Simulation summary

Compound & Case & Functional & Remark & Result \\
\hline
SiO2 (amorphous, surface OH: 4.1 nm⁻²) & band of the antisymmetric C-H stretch of CH3 bonded to C (2 modes per cell) at the reacting site after the step O-H* + O-Si(nPr)Cl2* → (O)2Si(nPr)Cl* + HCl (earlier: Si(nPr)Cl3 binds at O-H and loses Cl as HCl), 1.5 nm² cell & r2SCAN+rVV10 & such values missed their lab check in r2SCAN+rVV10; one small patch, and a learned potential made the glass; the product may have lower forms & lowest harmonic normal-mode frequency within the band 3093 1/cm; maximum harmonic wavenumber among the band's modes 3102 1/cm \\
adsorbate-free Ir(111) & band of the wag of CH2 bonded to C and Ir (mixed with the rock of CH3 bonded to C; 2 modes per cell) at the reacting site after the step ZnEt* → Zn* + Et* (earlier: ZnEt2 dissociates at its bond to Et), 1.0 nm² cell & r2SCAN+rVV10 & such values missed their lab check in r2SCAN+rVV10; noisy force constants; the product may have lower forms & lowest harmonic normal-mode frequency within the band 1157 1/cm; maximum harmonic wavenumber among the band's modes 1161 1/cm \\
fluorinated rutile TiO2(110), with 5.2 terminal F and 5.2 bridging F per nm² & band of the symmetric Ti-F stretch of F bonded to two Ti (mixed with the motion of the slab's own bonds; 6 modes per cell), 1.1 nm² cell & r2SCAN+rVV10 & such values missed their lab check in r2SCAN+rVV10; one of several forms of this termination; less sure, as it couples to atoms that were held & lowest harmonic normal-mode frequency within the band 513 1/cm; maximum harmonic wavenumber among the band's modes 553 1/cm \\
aminated monoclinic HfO2(001), with 3.8 bridging NH2 and 3.8 bridging OH per nm² & band of the symmetric C-H stretch of CH3 bonded to Si (3 modes per cell) at the reacting site after the step N-H* + SiMe3(NMe2) → N-SiMe3* + HNMe2, 1.1 nm² cell & r2SCAN+rVV10 & such values missed their lab check in r2SCAN+rVV10; the product may have lower forms & lowest harmonic normal-mode frequency within the band 2997 1/cm; maximum harmonic wavenumber among the band's modes 3004 1/cm \\
pristine (0001) facet of alpha-Al2O3 & band of the rock of CH3 bonded to Si (the highest in wavenumber of 4 such; 3 modes per cell) at the reacting site after the step SiMe3Cl → SiMe3* + Cl*, 1.4 nm² cell & r2SCAN+rVV10 & such values missed their lab check in r2SCAN+rVV10; other bonds also changed, which the equation doesn't show; the product may have lower forms & lowest harmonic normal-mode frequency within the band 849 1/cm; maximum harmonic wavenumber among the band's modes 868 1/cm \\
adsorbate-free Mo(110) & band of the antisymmetric deformation of CH3 bonded to three Mo (2 modes per cell) at the reacting site after the step AlMe3 → AlMe2* + Me*, 1.1 nm² cell & r2SCAN+rVV10 & such values missed their lab check in r2SCAN+rVV10; the product may have lower forms & lowest harmonic normal-mode frequency within the band 1307 1/cm; maximum harmonic wavenumber among the band's modes 1339 1/cm \\
adsorbate-free Rh(111) & band of the antisymmetric Rh-O stretch of O bonded to three Rh (4 modes per cell) at the reacting site after the step O2 → O* + O* (O2 dissociates at its O-O bond), 1.0 nm² cell & r2SCAN+rVV10 & such values missed their lab check in r2SCAN+rVV10; the product may have lower forms & lowest harmonic normal-mode frequency within the band 386 1/cm; maximum harmonic wavenumber among the band's modes 405 1/cm \\
bare Co(0001) & band of the bend of CH bonded to two C and Co (mixed with the bend of CH bonded to two C; the 2nd highest in wavenumber of 3 such; 2 modes per cell) at the reacting site after the step aniline → NHPh* + H* (aniline dissociates at a bond to H), 0.8 nm² cell & r2SCAN+rVV10 & such values missed their lab check in r2SCAN+rVV10; the product may have lower forms & lowest harmonic normal-mode frequency within the band 1102 1/cm; maximum harmonic wavenumber among the band's modes 1124 1/cm \\
(0001)-oriented hexagonal La2O3 with a hydroxylated surface (OH coverage: 10.0 nm⁻²) & band of the bend of OH bonded to three La (mixed with the bend of OH bonded to two La; the 2nd highest in wavenumber of 3 such; 2 modes per cell) at the reacting site before the step O-H* + MoO2Cl2 → O-MoO2Cl* + HCl, 1.2 nm² cell & r2SCAN+rVV10 & such values missed their lab check in r2SCAN+rVV10; one of several forms of this termination & lowest harmonic normal-mode frequency within the band 640 1/cm; maximum harmonic wavenumber among the band's modes 670 1/cm; harmonic frequency ω seen with the IR field perpendicular to the surface plane 650 1/cm; infrared absorption wavenumber (harmonic approx., in-plane field) 643 1/cm \\
adsorbate-free Ag(111) & band of the umbrella of CH3 bonded to Si (3 modes per cell) at the reacting site after the step SiMe3(NMe2) → SiMe3* + NMe2*, 1.2 nm² cell & r2SCAN+rVV10 & such values missed their lab check in r2SCAN+rVV10; the product may have lower forms & lowest harmonic normal-mode frequency within the band 1243 1/cm; maximum harmonic wavenumber among the band's modes 1258 1/cm \\
β-phase Si3N4 (0001) surface with areal densities of 6.0 NH2/nm² and 6.0 NH/nm² & band of the Si-N stretch of NH2 bonded to Si (3 modes per cell) at the reacting site before the step N-H* + Si(nPr)(OMe)3 → N-Si(nPr)(OMe)2* + MeOH, 1.5 nm² cell & r2SCAN+rVV10 & such values missed their lab check in r2SCAN+rVV10 & lowest harmonic normal-mode frequency within the band 833 1/cm; maximum harmonic wavenumber among the band's modes 846 1/cm; harmonic frequency ω seen with the IR field perpendicular to the surface plane 846 1/cm; infrared absorption wavenumber (harmonic approx., in-plane field) 833 1/cm \\
bare (010) facet of β-phase Ga2O3 & band of the rock of CH3 bonded to Si (mixed with the antisymmetric Si-C stretch of CH3 bonded to Si; the 3rd highest in wavenumber of 3 such; 2 modes per cell) at the reacting site after the step SiMe3(NMe2) → SiMe3* + NMe2*, 1.4 nm² cell & r2SCAN+rVV10 & such values missed their lab check in r2SCAN+rVV10; the product may have lower forms & lowest harmonic normal-mode frequency within the band 672 1/cm; maximum harmonic wavenumber among the band's modes 691 1/cm \\